Calculated properties

formula; symmetry; system; theory; remark; result
Fe2Al3Si (iron aluminum silicide); Fd-3m; substitutional Co on the Si site (CoSi), 1 out of 4; r2SCAN+rVV10; doubtful; "density of states within about 0.4 eV of the Fermi level 0.546 states/eV per atom; spin polarisation near the Fermi level -32.20 %; net spin moment of the cell 10.53 μB; largest spin moment on one atom 1.907 μB"
Ag-In compound AgIn4; I4/m; (100) surface, film thickness 6.9 Å; HSE; doubtful: it includes the strain energy of another functional's geometry; surface energy 0.36 J/m²
gallium antimonide; -; film with its surfaces parallel to the (100) planes, t ≈ 14 Å, outermost Sb atoms replaced with As; vdW-DF-C09; doubtful; work function 4.43 eV
ordered MoS0.5Te1.25Se0.25; Pm; -; PET-OMat-S (machine-learned potential); doubtful: it includes the strain energy of another functional's geometry; energy of mixing from Mo2STe3 and Mo2SSe3 in the Pmn21 structure -2.474 meV/atom
inverse perovskite rubidium auride oxide; -; neutral H in an interstitial position (H_i), supercell size: 40 atoms; B1WC; doubtful; "calculated widest gap near the Fermi level 0.406 eV; calculated gap between filled and empty levels 0.406 eV; net spin moment of the cell 0.999 μB"
6R-tantalum diselenide; -; substitutional Ti on the Ta site (TiTa) (site 1 of 2), 1 out of 8; r2SCAN+rVV10; doubtful: it includes the strain energy of another functional's geometry; substitution energy -1.32 eV
LaPd2SbP; Cmme; Cu substituting for Pd (5-fold site), 1 in 12; HSE; -; substitution energy 1.15 eV
In2 S2 Se2 Zn1; P1; substitutional As on the S site (AsS) (site 2 of 2), 1 out of 10; r²SCAN; -; "net spin moment of the cell 1 μB; largest spin moment on one atom 0.422 μB"
HfNiP (hafnium nickel phosphide); P63/mmc; (11-20) surface, film thickness 5.5 Å; MS-PBEl; -; density of states within about 0.2 eV of the Fermi level 0.745 states/eV per atom
Sr-Mg compound SrMg4; I4/m; (110) surface, film thickness 10.2 Å; vdW-DF-cx; -; calculated band gap 0.00 eV
Y3NiAlS7 (yttrium nickel aluminum sulfide); P63; -; HSE; -; "calculated widest gap near the Fermi level 2.544 eV; calculated gap between filled and empty levels 2.544 eV; largest spin moment on one atom 1.484 μB"
Cr2CoGe (chromium cobalt germanide); F-43m; -; r²SCAN; doubtful; lowest optical phonon at the zone centre (negative if imaginary) 146.1 cm⁻¹
Ag1 In1 P2 Se6; P-31c; two-dimensional structure, 2 layers thick; HSE06+D3; -; "mean distance to the nearest neighbour 2.307 Å; height between the outermost atoms 10.38 Å; mean spacing of the layers 6.834 Å"
Ba2Ag4BiAs3; P-4m2; neutral Bi-on-As antisite (5-fold site), 30-atom cell, from the pure elements; PET-OMat-S (machine-learned potential); -; formation energy 0.50 eV
Hf5CN4; I4/mmm; -; HISS; doubtful; density of states within about 0.4 eV of the Fermi level 0.207 states/eV per atom
Y2Cu3Si (yttrium copper silicide); Fmmm; neutral Si-site vacancy (VSi), supercell size: 36 atoms; GGA-PBEsol; -; density of states within about 0.4 eV of the Fermi level 0.630 states/eV per atom
Ti2AlN (titanium aluminum nitride); P63/mmc; substitutional Li on the Ti site (LiTi), 1 out of 16; HSE; -; substitution energy 1.82 eV
Pd-Cu compound Pd2Cu7; P-31m; -; HISS; -; density of states within about 0.2 eV of the Fermi level 0.228 states/eV per atom
SrAuAs (strontium gold arsenide); P-6m2; (11-20) surface, film thickness 11.0 Å; GGA-PBEsol; -; work function 3.62 eV
Cs2KRbTe2Se4; Cm; -; HSE; -; formation energy -0.93 eV per atom
ScAgSe2; P212121; (001) surface, 19.6 Å film; HSE12s; -; electron affinity 4.58 eV
Sb4Te3SeBr4; P3m1; -; HSE06+D3; -; bulk modulus 18 GPa
Ti-Ga compound Ti2Ga5; P4/mbm; -; GGA-PBEsol; -; density of states within about 0.4 eV of the Fermi level 0.551 states/eV per atom
Ge1 Hg1 Sb2(110) surface; I-42d; film thickness 11.2 Å; HSE; -; calculated smallest direct gap 0.659 eV